Simulation summary

Ba$_2$WPN$_5$ (Pnma) by r2SCAN -> density 5.53 g/cm³, energy above competing phases 36 meV/atom, cohesive energy 5.35 eV/atom
V$_2$CoRuAs$_2$ (P2$_1$/m) by r2SCAN -> magnetic moment 0.0 μB per atom
LiFeRh$_4$Al$_6$ (P$\bar{3}$m1) by r2SCAN -> shear modulus 91 GPa, Young's modulus 231 GPa
MgCuO2 (C2/m, No. 12) by r2SCAN+U -> largest atomic moment 0.68 μB, magnetisation 0.00 T, lead of parallel spins over the best other order -5 meV per magnetic atom
LaYHfSe$_5$ (P2$_1$/m) by r2SCAN+rVV10 -> volume 26 Å³ per atom
HfTaCo$_2$ (Fm$\bar{3}$m) by r2SCAN -> volume 15 Å³ per atom
CdTi$_2$Se$_4$ (C2/m) by r2SCAN -> formation energy -1.1 eV per atom
TiWSn$_2$ (P4/n) by r2SCAN -> largest atomic moment 0.65 μB, magnetisation 0.00 T, size of the spin polarisation at Fermi level 0.00 %
HfPtGe (Pnma) by PBEsol -> density 14.95 g/cm³, energy above competing phases 21 meV/atom, states at Fermi level 0.07 per eV per atom
MnTi12Sc3C16 (Im-3m, No. 229) by r2SCAN -> largest atomic moment 2.39 μB, magnetisation 0.08 T, size of the spin polarisation at Fermi level 5 %, lead of parallel spins over the best other order 9 meV per magnetic atom
Nb$_6$Mn$_6$GeSi$_5$ (P$\bar{6}$2m) by r2SCAN -> volume 15 Å³ per atom
CuNbO$_3$ (C2/m) by r2SCAN+rVV10 -> bulk modulus 53 GPa
Pt$_2$TiSiS$_6$ (C2/m) by r2SCAN+rVV10 -> formation energy -0.8 eV per atom
La$_2$Ni$_2$Se$_5$ (Pnma) by r2SCAN+rVV10 -> largest atomic moment 1.24 μB, magnetisation 0.00 T, size of the spin polarisation at Fermi level 0.00 %
Mg2AsN3 (Cmc21), (100) surface by r2SCAN -> surface energy 1.5 J/m²
MnCrBO$_4$ (Pnma) by HSE06 -> magnetic moment 0.0 μB per atom